Task: estimate the HSE12s result for In3As2 (R-3m).
Answer: density of states within about 0.2 eV of the Fermi level 0.234 states/eV per atom

Task: estimate the WC result for the Zr-Ir-Zn-In compound ZrIrZnIn (#216) (+1% uniaxial strain parallel to [110]).
Answer: density of states within about 0.2 eV of the Fermi level 0.240 states/eV per atom and mean Fermi velocity 2.701 10⁵ m/s

Q: What does r2SCAN+D3(BJ) give for MgNbI4 (R-3m) (on the lattice of MgVI4) (remark: doubtful: a missing or small moment may come from starting with too little spin, or none)?
A: The density of states within about 0.2 eV of the Fermi level is 0.572 states/eV per atom.

Q: What does HISS give for the lanthanum nickel copper carbide La2NiCuC (#123) (constrained to the La2NiZnC lattice)?
A: The density of states within about 0.2 eV of the Fermi level is 0.541 states/eV per atom, the spin polarisation near the Fermi level is 21.63 % and the largest spin moment on one atom is 0.378 μB.

Q: What does HSE06 give for the calcium copper silicide Ca2Cu3Si (#166)?
A: The density of states within about 0.2 eV of the Fermi level is 0.370 states/eV per atom.

Task: estimate the HSE06 result for the molybdenum aluminum silicide MoAlSi (#153) (constrained to the TaAlSi lattice).
Answer: density of states within about 0.2 eV of the Fermi level 0.460 states/eV per atom

Task: estimate the r2SCAN result for the W-Ni-Ag compound WNi2Ag (#123).
Answer: density of states within about 0.2 eV of the Fermi level 0.554 states/eV per atom, mean Fermi velocity 4.543 10⁵ m/s, Drude plasma energy (mean over directions) 5.587 eV, Drude plasma energy (in the basal plane) 5.779 eV, Drude plasma energy (along c) 5.180 eV and resistivity times mean free path, ρλ (mean over directions) 8.990 10⁻¹⁶ Ω m²

Q: What does PBEsol give for Ca2ZnSi (Amm2)?
A: The density of states within about 0.2 eV of the Fermi level is 0.506 states/eV per atom, the mean Fermi velocity is 3.555 10⁵ m/s, the shear modulus (Hill average) is 29.22 GPa, the Young's modulus (Hill average) is 71.92 GPa, the Drude plasma energy (mean over directions) is 2.757 eV and the resistivity times mean free path, ρλ (mean over directions) is 27.64 10⁻¹⁶ Ω m².

Q: What does PBEsol give for MoRu2 (P63/mmc)?
A: The density of states within about 0.2 eV of the Fermi level is 0.932 states/eV per atom, the Drude plasma energy (mean over directions) is 6.902 eV, the Drude plasma energy (in the basal plane) is 7.110 eV, the Drude plasma energy (along c) is 6.468 eV, the resistivity times mean free path, ρλ (mean over directions) is 5.912 10⁻¹⁶ Ω m² and the resistivity times mean free path, ρλ (in the basal plane) is 5.523 10⁻¹⁶ Ω m².

Q: What does HSE06 give for the Ba-Zn-Cu compound BaZnCu (#187)?
A: The density of states within about 0.2 eV of the Fermi level is 0.546 states/eV per atom and the mean Fermi velocity is 6.242 10⁵ m/s.

Q: What does r2SCAN give for the Er-Mn-Co compound ErMnCo4 (#216)?
A: The density of states within about 0.2 eV of the Fermi level is 0.984 states/eV per atom, the spin polarisation near the Fermi level is -74.93 % and the largest spin moment on one atom is 3.888 μB.

Q: What does r2SCAN+SOC give for AsTe2 (P-3m1)?
A: The density of states within about 0.2 eV of the Fermi level is 0.623 states/eV per atom and the mean Fermi velocity is 9.388 10⁵ m/s.